Calculated properties

## monoclinic LaAuS2 (lanthanum gold sulfide) (space group Pc), substitutional arsenic on the sulfur site (next to 2 Au), on 1 of 16 sublattice sites
DFT (r2SCAN) results
net spin moment of the cell: 1 μB

## trigonal NaCrSe2 (sodium chromium selenide) (space group P-3m1), neutral selenium vacancy, cell size N_atoms = 36
hybrid DFT (HSE06) results
net spin moment of the cell: 29 μB
largest spin moment on one atom: 3.560 μB

## Sc3Ga3Al2N8 (space group P-4), neutral Al vacancy (site 1 of 2), 32-atom cell
DFT (r2SCAN) results
net spin moment of the cell: 1 μB
largest spin moment on one atom: 0.190 μB

## cubic aluminum niobate (space group F-43m), substitutional nitrogen on the oxygen site, on 1 of 16 sublattice sites
DFT-PBEsol results
net spin moment of the cell: 1 μB

## Cu2TeBr6 (space group R-3), neutral Cu vacancy, 36-atom cell
r²SCAN+D4 results
net spin moment of the cell: 1 μB
largest spin moment on one atom: 0.207 μB

## monoclinic Al8N7P (space group Cm), substitutional silicon on the nitrogen site (site 1 of 7), on 1 of 14 sublattice sites
DFT-PBEsol results
remark: doubtful: the moment doesn't fit the electron count, so bands are partly filled on this k-mesh
net spin moment of the cell: 0.755 μB
largest spin moment on one atom: 0.100 μB

## orthorhombic Cu2GaAlO4 (copper gallium aluminum oxide) (space group Imm2), substitutional mercury on the copper site (site 2 of 3), on 1 of 8 sublattice sites
r²SCAN+rVV10 results
net spin moment of the cell: 1 μB
largest spin moment on one atom: 0.179 μB

## M-type lutetium tantalate (space group C2/c), substitutional rhenium on the lutetium site, 12.5% Re-doped
N12 results
net spin moment of the cell: 1.999 μB
largest spin moment on one atom: 1.522 μB

## chalcopyrite zinc tin antimonide, substitutional vanadium on the tin site, 25% V-doped
TASK results
remark: doubtful: the moment doesn't fit the electron count, so bands are partly filled on this k-mesh
net spin moment of the cell: 2.111 μB
largest spin moment on one atom: 2.333 μB

## hexagonal zinc selenide, substitutional silver on the zinc site, on 1 of 18 sublattice sites
rev-vdW-DF2 results
remark: doubtful
net spin moment of the cell: 0.248 μB
largest spin moment on one atom: 0.033 μB

## monoclinic In5Ga2P3As4 (space group Cm), neutral indium vacancy (site 3 of 5), cell size N_atoms = 42
DFT (LDA) results
remark: doubtful
net spin moment of the cell: 0.498 μB
largest spin moment on one atom: 0.059 μB

## 24R-silicon carbide, substitutional beryllium on the silicon site (site 4 of 8), 12.5% Be-doped
B1WC results
remark: doubtful
net spin moment of the cell: 0.289 μB
largest spin moment on one atom: 0.174 μB

## trigonal CdZn7Te8 (cadmium zinc telluride) (space group P3m1), substitutional gallium on the zinc site (site 5 of 7), on 1 of 21 sublattice sites
DFT-PBEsol results
remark: doubtful
net spin moment of the cell: 0.250 μB
largest spin moment on one atom: 0.058 μB

## D022 VPd3, substitutional tantalum on the vanadium site, on 1 of 8 sublattice sites
TASK results
remark: doubtful
net spin moment of the cell: 14.11 μB

## K2Cu3Ge5O14 (space group P-1), Ga substituting for Ge (site 3 of 3), 1 in 5
DFT-PBEsol results
net spin moment of the cell: 2 μB
largest spin moment on one atom: 0.475 μB

## orthorhombic ScZnCrO4 (scandium zinc chromium oxide) (space group Imma), neutral scandium antisite on the zinc site, cell size N_atoms = 28
r²SCAN+rVV10 results
remark: doubtful
net spin moment of the cell: 0.003 μB
largest spin moment on one atom: 2.786 μB

## triclinic SnPt4S10 (tin platinum sulfide) (space group P-1), substitutional iron on the platinum site (site 2 of 2), on 1 of 8 sublattice sites
rVV10 results
remark: doubtful: the moment doesn't fit the electron count, so bands are partly filled on this k-mesh
net spin moment of the cell: 1.882 μB
largest spin moment on one atom: 1.594 μB

## trigonal Ba5V5O14 (barium vanadium oxide) (space group P-3m1), substitutional chromium on the vanadium site (site 2 of 3), on 1 of 5 sublattice sites
hybrid DFT (HSE06) results
remark: doubtful
net spin moment of the cell: 5.958 μB
largest spin moment on one atom: 2.830 μB

## MnPdO4 (space group P21/c), neutral Pd vacancy, 36-atom cell
BEEF-vdW results
remark: doubtful: the moment doesn't fit the electron count, so bands are partly filled on this k-mesh
net spin moment of the cell: 1.129 μB
largest spin moment on one atom: 2.479 μB

## Li2MnTeO6 (space group C2), neutral Li interstitial, 30-atom cell
vdW-DF-cx+U results
net spin moment of the cell: 10 μB
largest spin moment on one atom: 3.499 μB

## cubic lithium oxide (space group Fm-3m), substitutional mercury on the lithium site, on 1 of 32 sublattice sites
rev-vdW-DF2 results
net spin moment of the cell: 0.996 μB
largest spin moment on one atom: 0.209 μB

## orthorhombic CaLaFe2O6 (calcium lanthanum iron oxide) (space group Pmn2_1), substitutional scandium on the lanthanum site, on 1 of 4 sublattice sites
HISS results
net spin moment of the cell: 36 μB
largest spin moment on one atom: 4.000 μB

## beta-aluminum titanate (space group Cmcm), substitutional selenium on the aluminum site, on 1 of 12 sublattice sites
DFT (r2SCAN) results
net spin moment of the cell: 1 μB
largest spin moment on one atom: 0.350 μB

## B1 lead selenide, substitutional platinum on the lead site, 6.25% Pt-doped
PBEsol+SOC results
remark: doubtful
net spin moment of the cell: 0.464 μB
largest spin moment on one atom: 0.141 μB
largest orbital moment on one atom, in size: 0.082 μB

## PbZnSeTe, Tl substituting for Pb in a sheet, 1 in 9
HISS results
remark: doubtful
net spin moment of the cell: 1 μB

## cubic zinc peroxide (space group Pa-3), substitutional palladium on the zinc site, on 1 of 16 sublattice sites
LDA+U results
net spin moment of the cell: 1.998 μB
largest spin moment on one atom: 1.148 μB

## monoclinic W3MoS7Se (space group Pm), neutral tungsten antisite on the sulfur site (site 5 of 7), cell size N_atoms = 24
DFT (r2SCAN) results
net spin moment of the cell: 2 μB
largest spin moment on one atom: 1.264 μB

## Mg2CeNi9 (space group R-3m), Fe substituting for Ni (site 1 of 3), 1 in 36
SOGGA results
remark: doubtful
net spin moment of the cell: 7.875 μB

## orthorhombic zirconium tungstate (space group Pmn2_1), substitutional lanthanum on the zirconium site, on 1 of 4 sublattice sites
DFT-PBEsol results
net spin moment of the cell: 1 μB
largest spin moment on one atom: 0.108 μB

## cotunnite (lead chloride), substitutional gallium on the lead site, on 1 of 8 sublattice sites
TASK results
net spin moment of the cell: 1 μB
largest spin moment on one atom: 0.420 μB

## orthorhombic H2HgNCl (space group Pmma), neutral hydrogen self-interstitial, cell size N_atoms = 40
PBEsol+D3(BJ) results
net spin moment of the cell: 1 μB
largest spin moment on one atom: 0.361 μB

## Hf2ZrS4Se2, neutral zirconium vacancy in a sheet, cell size N_atoms = 36
SCAN results
remark: doubtful: the moment doesn't fit the electron count, so bands are partly filled on this k-mesh
net spin moment of the cell: 1 μB
largest spin moment on one atom: 0.219 μB